We ran HSE06 hybrid DFT on an Y-on-Si substitution in alpha-quartz silicon(IV) oxide (charge +1, spin 1, about C1 symmetry, nucleus: O with 2 Si at 1.61 Å, 5.17 Å from the atom with the most spin) (remark: a lower, rearranged state exists) and found that its ¹⁷O isotropic hyperfine coupling constant is -1.91 MHz, its oxygen-17 anisotropic hyperfine constant b, defined by A∥ = a + 2b is -8.33 MHz, its ¹⁷O quadrupole coupling constant is -4.86 MHz, its quadrupole asymmetry parameter is 0.68, its site spin magnetisation (Voronoi-cell integration) is 0.088 electrons and its spin-up minus spin-down s occupation in the atom's PAW sphere is 0.001 electrons.
When interstitial Mo in monoclinic hafnium dioxide (charge +3, spin 1/2, about C1 symmetry, nucleus: O with 1 Mo at 2.03 Å and 3 Hf at 2.14 to 2.22 Å, 2.03 Å from the atom with the most spin) is calculated with HSE06 hybrid DFT, the ¹⁷O isotropic hyperfine coupling constant is -1.45 MHz, the oxygen-17 anisotropic hyperfine constant b, defined by A∥ = a + 2b is -5.52 MHz, the ¹⁷O quadrupole coupling constant is -2.28 MHz, the quadrupole asymmetry parameter is 0.88, the site spin magnetisation (Voronoi-cell integration) is 0.036 electrons and the p-orbital spin population in the atom's PAW sphere is 0.014 electrons.